{"formula": "α-cristobalite SiO₂(101) slab terminated by 4.9 single Si–OH groups per nm² of surface", "case": "etch step (*O)SnF3 + HF(g) + H2O(g) → *OH + H2O(g) + SnF4(g) (HF breaking the last Sn-O back bond, with H2O as the proton's relay; once the site has reacted with 2 HF; Sn in place of the reacting Si atom; the site also has a dative bond to *OH), cell area 1.63 nm²", "xc": "RPBE//r2SCAN+rVV10", "remark": "r2SCAN+rVV10 missed its lab check on barriers; a barrierless path may exist; a higher saddle may lie on the way; the saddle covers only a later part of the step", "E(TS) − E(separated reactants) [eV]": 0.64}
{"formula": "amorphous SiOCN with 11% H (modelled as Si40O40N18C10H14)", "case": "reaction Si-C + CH3OH → Si-OCH3 + H-C of one molecule with one Si-C bond, at one 1.86 Å bond picked as typical, with the attacked Si bonded to 2 O, 1 N and 1 C, and the leaving C to 2 H and 2 Si at angles of 109°, 110° and 112° to the bond", "xc": "rev-vdW-DF2 on r2SCAN+rVV10 geometries", "remark": "barely checked against measurements; the glass is a bond-switching model; probably about 0.2 eV too low, to judge by coupled cluster on molecules", "E(TS) − E(free molecule) − E(empty glass) [eV]": 2.26, "transition-state energy above the molecule's lowest state beside the bond [eV]": 3.06}
{"formula": "vitreous La₂Si₂O₇", "case": "reaction Si-O + HF → Si-F + H-O of one molecule with one Si-O bond, one scissile bond (1.61 Å, chosen for a low TS), attacked Si center bound to 4 O, leaving-group O to 1 Si and 2 La at 121° and 125° to the scissile bond", "xc": "r2SCAN on r2SCAN+rVV10 geometries", "remark": "barely checked against measurements; a learned potential made the glass; other bonds change too; probably about 0.2 eV too low, to judge by coupled cluster on molecules; the search is unsure in glasses with a metal; the attacked bond doesn't fully break", "E(TS) − E(free molecule) − E(empty glass) [eV]": -0.43}
{"formula": "hydrogenated amorphous silicon-carbon alloy (a-SiC:H) with 42 at.% H (model composition Si₄₀C₄₄H₆₀)", "case": "reaction Si-CH3 + H2S → Si-SH + CH4 of one molecule with one Si-CH3 bond, mean from a sample of 3 typical bonds", "xc": "r2SCAN+rVV10", "remark": "barely checked against measurements; the glass is a bond-switching model; probably about 0.2 eV too low, to judge by coupled cluster on molecules", "E(TS) − E(free molecule) − E(empty glass) [eV]": 2.40, "transition-state energy above the molecule's lowest state beside the bond [eV]": 1.97}
{"formula": "amorphous GeSe2", "case": "reaction Se-Se + H2 → Se-H + H-Se of one molecule with one Se-Se bond, at one 2.34 Å bond picked as typical, with the attacked Se bonded to 1 Se and 1 Ge, and the leaving Se to 1 Se and 1 Ge at an angle of 102° to the bond", "xc": "PBE0-D3(BJ) on r2SCAN+rVV10 geometries", "remark": "barely checked against measurements; a learned potential made the glass; other bonds change too; probably about 0.2 eV too low, to judge by coupled cluster on molecules", "E(TS) − E(free molecule) − E(empty glass) [eV]": 2.10, "transition-state energy above the molecule's lowest state beside the bond [eV]": 2.06}
{"formula": "vitreous Hf₂Si₂O₅N₂", "case": "reaction Si-N + H2 → Si-H + H-N of one molecule with one Si-N bond, minimum over the sampled bonds of this type", "xc": "r2SCAN on r2SCAN+rVV10 geometries", "remark": "barely checked against measurements; a learned potential made the glass; probably about 0.2 eV too low, to judge by coupled cluster on molecules; the search is unsure in glasses with a metal; the attacked bond doesn't fully break; a higher saddle may lie on the way", "E(TS) − E(free molecule) − E(empty glass) [eV]": 1.48}
{"formula": "hydrogen-free silicon oxycarbide glass with 9 atomic percent carbon (simulated as Si₄₂C₁₀O₆₄)", "case": "reaction Si-O + HBr → Si-Br + H-O of one molecule with one Si-O bond, for one 1.67 Å Si–O bond selected for low product energy, attacked Si coordinated by 4 O, leaving O by 2 Si, Si–O–Si angle 133°", "xc": "r2SCAN+rVV10", "remark": "barely checked against measurements; the glass is a bond-switching model; probably about 0.2 eV too low, to judge by coupled cluster on molecules", "E(TS) − E(free molecule) − E(empty glass) [eV]": 0.27, "transition-state energy above the molecule's lowest state beside the bond [eV]": 0.81}
{"formula": "amorphous SiO₂ with one OH group per six Si atoms (Si₃₆O₇₅H₆ model)", "case": "reaction Si-O + HBr → Si-Br + H-O of one molecule with one Si-O bond, at a typical Si–O–Si linkage of 172°, breaking bond 1.59 Å, target Si bonded to 4 O, leaving O to 2 Si", "xc": "r2SCAN+rVV10", "remark": "barely checked against measurements; the glass is a bond-switching model; probably about 0.2 eV too low, to judge by coupled cluster on molecules; the attacked bond doesn't fully break", "E(TS) − E(free molecule) − E(empty glass) [eV]": 1.57, "transition-state energy above the molecule's lowest state beside the bond [eV]": 1.11}
{"formula": "Si(111), with one H on each top Si atom", "case": "etch step (*Si)GeBr3 + Br(g) → *Si• + GeBr4(g) (Br• breaking the last Ge-Si back bond, from the Ge side), 1.15 nm² cell", "xc": "r2SCAN+rVV10", "remark": "this method missed its lab check on barriers; a barrierless path may exist; semilocal DFT tends to lower or remove radicals' barriers; without the halogen atom's spin-orbit coupling", "energy of the transition state relative to the isolated reactants [eV]": 0.11}
{"formula": "amorphous sp²-bonded BN", "case": "reaction B-N + HBr → B-Br + H-N of one molecule with one B-N bond, at one 1.48 Å bond picked as typical, with the attacked B bonded to 3 N, and the leaving N to 3 B at angles of 105° and 108° to the bond", "xc": "rev-vdW-DF2 on r2SCAN+rVV10 geometries", "remark": "barely checked against measurements; the glass is a bond-switching model; probably about 0.2 eV too low, to judge by coupled cluster on molecules; the highest of 3 saddles", "E(TS) − E(free molecule) − E(empty glass) [eV]": 2.07, "transition-state energy above the molecule's lowest state beside the bond [eV]": 2.06}
{"formula": "vitreous In₂O₃", "case": "reaction In-O + H2S → In-SH + H-O of one molecule with one In-O bond, for one 2.1 Å bond chosen as representative, with 5 O around the In under attack and 4 In around the leaving O, at 99°, 106° and 126° to the bond", "xc": "rev-vdW-DF2 on r2SCAN+rVV10 geometries", "remark": "barely checked against measurements; a learned potential made the glass; other bonds change too; probably about 0.2 eV too low, to judge by coupled cluster on molecules; the search is unsure in glasses with a metal; includes a lasting rearrangement of the glass", "E(TS) − E(free molecule) − E(empty glass) [eV]": 4.05}
{"formula": "Ge(111) capped by a monolayer of H, one on each topmost Ge", "case": "etch step (*Ge)GeCl3 + Cl(g) → *Ge• + GeCl4(g) (Cl• breaking the last Ge-Ge back bond), 1.25 nm² supercell", "xc": "rev-vdW-DF2//r2SCAN+rVV10", "remark": "r2SCAN+rVV10 missed its lab check on barriers; a barrierless path may exist; any barrier to the etchant's arrival is left out; its electronic state is in doubt; semilocal DFT tends to lower or remove radicals' barriers; the saddle covers only a later part of the step; without the halogen atom's spin-orbit coupling", "energy of the transition state relative to the isolated reactants [eV]": -1.48}